Simulation summary

When Hf2ZrCN2 (space group Imm2) (+1% (001) biaxial strain) is calculated with DFT-LDA, the maximum first-shell bond length around zirconium is 2.313 Å and the out-of-plane strain ε⊥ for the (001) orientation is -0.602 %.